First-principles data

DFT (PBEsol) predicts that Ag2ZnTiTe4 in I-4 has a hole mass (harmonic mean over directions) of 0.426 m_e, a shear modulus (Hill average) of 9.93 GPa, a Young's modulus (Hill average) of 27.95 GPa, an elastic constant C11 of 59.90 GPa and an elastic constant C12 of 45.58 GPa.